Computed values

r²SCAN predicts that Al2Ca2Cu3 in C2/m, monoclinic has an electrons per atom (filled shells, Cu 3d) of 9.8, a band centre from the Fermi level (filled shells, Cu 3d) of -3.29 eV, an electrons per atom (filled shells, Al 3p) of 3.1 and a band centre from the Fermi level (filled shells, Al 3p) of -2.51 eV. r²SCAN+U predicts that F5NiSr in P2_12_12_1, orthorhombic has an electrons per atom (filled shells, Ni 3d) of 7.9, a band centre from the valence band top (filled shells, Ni 3d) of -3.33 eV, an electrons per atom (filled shells, F 2p) of 5.7 and a band centre from the valence band top (filled shells, F 2p) of -2.83 eV. r²SCAN gives Ag4Al5CuSr2 in Amm2, orthorhombic an electrons per atom (filled shells, Cu 3d) of 9.8, a band centre from the Fermi level (filled shells, Cu 3d) of -3.27 eV, an electrons per atom (filled shells, Ag 4d) of 9.8, a band centre from the Fermi level (filled shells, Ag 4d) of -5.51 eV, an electrons per atom (filled shells, Al 3p) of 2.7 and a band centre from the Fermi level (filled shells, Al 3p) of -3.12 eV. r²SCAN gives Li3SrCrN3 in R-3 an electrons per atom (filled shells, Cr 3d) of 4.5, a band centre from the valence band top (filled shells, Cr 3d) of -3.84 eV, an electrons per atom (filled shells, N 2p) of 4.5 and a band centre from the valence band top (filled shells, N 2p) of -3.70 eV. r²SCAN predicts that β-AlF6Na3 in Immm, orthorhombic has an electrons per atom (filled shells, Al 3p) of 0.5, a band centre from the valence band top (filled shells, Al 3p) of -2.77 eV, an electrons per atom (filled shells, F 2p) of 5.7 and a band centre from the valence band top (filled shells, F 2p) of -1.47 eV. r²SCAN predicts that NbTi5Zn6 in Immm, orthorhombic has an electrons per atom (filled shells, Ti 3d) of 3.2, a band centre from the Fermi level (filled shells, Ti 3d) of -1.45 eV, an electrons per atom (filled shells, Nb 4d) of 5.0, a band centre from the Fermi level (filled shells, Nb 4d) of -1.73 eV, an electrons per atom (filled shells, Zn 3d) of 9.9 and a band centre from the Fermi level (filled shells, Zn 3d) of -7.22 eV. r²SCAN+rVV10 predicts that Ac2BiK3Se6 in C2/m, monoclinic has an electrons per atom (filled shells, K 3p) of 6.0, a band centre from the valence band top (filled shells, K 3p) of -12.76 eV, an electrons per atom (filled shells, Bi 6s) of 2.0, a band centre from the valence band top (filled shells, Bi 6s) of -9.44 eV, an electrons per atom (filled shells, Bi 6p) of 2.2 and an electrons per atom (filled shells, Ac 6d) of 1.8. r²SCAN predicts that orthorhombic perovskite GaGdO3 has an electrons per atom (filled shells, Gd 5d) of 1.2, a band centre from the valence band top (filled shells, Gd 5d) of -2.28 eV, an electrons per atom (filled shells, Gd 4f) of 7.1, a band centre from the valence band top (filled shells, Gd 4f) of -2.06 eV, an electrons per atom (filled shells, Ga 4s) of 0.5 and a band centre from the valence band top (filled shells, Ga 4s) of -5.66 eV. r²SCAN gives Cm5Nb2O12 in C2/m an electrons per atom (filled shells, Cm 6d) of 1.1, a band centre from the valence band top (filled shells, Cm 6d) of -4.57 eV, an electrons per atom (filled shells, Cm 5f) of 7.1, a band centre from the valence band top (filled shells, Cm 5f) of -2.25 eV, an electrons per atom (filled shells, Nb 4d) of 2.7 and a band centre from the valence band top (filled shells, Nb 4d) of -5.49 eV. r²SCAN+rVV10 gives As4PbTe7 in P-3m1, trigonal an electrons per atom (filled shells, Pb 6s) of 1.9, a band centre from the valence band top (filled shells, Pb 6s) of -7.89 eV, an electrons per atom (filled shells, Pb 6p) of 1.9, a band centre from the valence band top (filled shells, Pb 6p) of -3.77 eV, an electrons per atom (filled shells, As 4s) of 1.9 and a band centre from the valence band top (filled shells, As 4s) of -10.73 eV. r²SCAN+rVV10 gives Bi2GaLa in P6/mmm, hexagonal an electrons per atom (filled shells, Bi 6s) of 1.7, a band centre from the Fermi level (filled shells, Bi 6s) of -10.61 eV, an electrons per atom (filled shells, Bi 6p) of 3.3 and a band centre from the Fermi level (filled shells, Bi 6p) of -2.13 eV. r²SCAN predicts that F6KNb in P4_2/mcm, tetragonal has an electrons per atom (filled shells, K 3p) of 6.0, a band centre from the valence band top (filled shells, K 3p) of -8.40 eV, an electrons per atom (filled shells, Nb 4d) of 2.2, a band centre from the valence band top (filled shells, Nb 4d) of -2.72 eV, an electrons per atom (filled shells, F 2p) of 5.5 and a band centre from the valence band top (filled shells, F 2p) of -1.17 eV.